| formula | symmetry | functional | colour CIELAB (L*) | colour CIELAB (a*) | colour CIELAB (b*) | colour CIELAB (C*) |
|---|---|---|---|---|---|---|
| Hf3Ni4Ge4 | Immm | r2SCAN | 75 | -1 | 2 | 2 |
| Zr2Pd3 | Cmcm | r2SCAN | 68 | 5 | -1 | 5 |
| AlGaNb$_{4}$C$_{2}$ | #187 | r2SCAN | 74 | 1 | 0.00 | 1 |
| ordered In$_{1.5}$Ga$_{1.5}$Sn$_{4}$ | #71 | r2SCAN | 93 | 1 | 0.00 | 1 |
| Ag$_{3}$La$_{5}$ | #193 | r2SCAN | 85 | 0.00 | 8 | 8 |
| Ag$_{9}$Cu | #47 | r2SCAN | 97 | -1 | 11 | 11 |
| Y2Au3InAl4 | P-4m2 | r2SCAN | 75 | -3 | 0.00 | 3 |
| PdRh$_{4}$La$_{2}$Sb$_{3}$ | #115 | r2SCAN | 74 | 1 | 2 | 3 |